{"compound": "(001) surface of monoclinic WO₃, bare at first, after ligand exchange of 2.8 O per nm² at a ratio of 2 Cl per O", "system": "1.08 nm² supercell", "method": "r²SCAN+rVV10", "mean Bader charge (added Cl bonded to 1 W) [e]": -0.47, "mean Cl-W bond length (added Cl bonded to 1 W) [Å]": 2.310}
{"compound": "In-Ga-Zn oxide (amorphous, 1:3:2 metal atomic ratio)", "system": "Zn atom (bonded to 4 O; 2.97 Å from the defect) at an O vacancy (charge +2; the missing O was bonded to 1 In, 2 Ga and 1 Zn; nearest metals In at 2.0 Å, Ga at 2.3 Å, Zn at 2.4 Å, Ga at 2.4 Å and In at 2.7 Å)", "method": "r2SCAN", "remark": "such values missed their lab check; a learned potential made the glass; includes a lasting rearrangement of the glass; the sign means little, as η is near 1", "quadrupole coupling C_Q of ⁶⁷Zn [MHz]": 15.7, "field-gradient asymmetry η": 0.95}
{"compound": "CH₃OH* → CH₂OH* + H* on Rh(211) precovered with 2.8 CH₂CHCH₂/nm²", "system": "supercell area of 1.07 nm²", "method": "harmonic transition-state theory on optB88-vdW//rev-vdW-DF2", "remark": "the same calculation in rev-vdW-DF2 missed its lab check on clean surfaces' barriers", "log10 of the forward rate constant in s⁻¹ (200 °C)": 4.9, "log10 of the forward rate constant in s⁻¹ (300 °C)": 6.2, "log10 of the forward rate constant in s⁻¹ (400 °C)": 7.2, "log10 of the backward rate constant in s⁻¹ (300 °C, per site at unit coverages)": 6.6}
{"compound": "clean (101) face of TiO₂ in the anatase structure", "system": "F atom (bonded to Cl, and to Ti of the surface; one of 2 alike) of intact adsorbed ClF3, surface concentration Γ = 0.86 nm⁻²", "method": "PBEsol ΔSCF on r²SCAN+rVV10 geometries", "remark": "its lab check passed, but had no case like this; at best metastable, as a reacted form is lower; less sure, as electrons probably drifted into a level that the hole pulls down", "core-level F 1s binding energy (from the vacuum level of the adsorbate-free surface, calibrated to one measured line) [eV]": 690.48}
{"compound": "surface step Zn(C₂H₅)(acac)* → Zn(acac)* + C₂H₅* on the Co(0001) surface", "system": "acac: acetylacetonate", "method": "rev-vdW-DF2", "Zn-C distance in the transition state (breaking bond) [Å]": 2.13, "magnitude of the transition state's imaginary frequency (rigid slab) [cm-1]": 57, "net Bader charge on the adsorbate in the transition state [e]": -0.12, "zero-point correction to the forward barrier [eV]": 0.03}
{"compound": "ligand-transfer intermediate in the gas-phase reaction Ru(CH₃)₂Cl₂ + Al(CH₃)₃ → Ru(CH₃)₃Cl + Al(CH₃)₂Cl", "system": "triplet state, old and new bonds both present", "method": "PBE0-D3(BJ)//ωB97X-D3(BJ)", "remark": "not checked against measurements", "enthalpy at 298 K relative to the separated reactants [kJ/mol]": -84.9}
{"compound": "Al(CH₃)I₂ adsorbed on θ-CuAl₂(101) (Al/Cu-terminated)", "method": "RPBE//rev-vdW-DF2", "remark": "the same calculation in rev-vdW-DF2 missed its lab check on binding energies; some starts fell apart, so it may be short-lived", "harmonic free energy of adsorption at 10 Pa (200 °C) [eV]": 0.63, "harmonic free energy of adsorption at 10 Pa (300 °C) [eV]": 0.90, "harmonic free energy of adsorption at 10 Pa (400 °C) [eV]": 1.17}
{"compound": "three-step thermal ALD of ScSi on Sc,Si-terminated ScSi (010) (c < a < b) with ScBr₃ first, SiCl₄ second and H₂ third", "system": "doses: 10 Pa for 2 s then 100 Pa for 10 s then 100 Pa for 10 s, with 5 s purges", "method": "a mean-field microkinetic model on optB88-vdW//rev-vdW-DF2 (worse than guessing on published processes)", "remark": "this model missed its lab check; the model has no silicide that is richer in Si; saturation is unsure, as dense layers rebuild the surface; no growth of ScSi; that may be false, as this functional puts deposition too far uphill", "net Sc growth per cycle (400 °C) [atoms/nm²]": 0.00}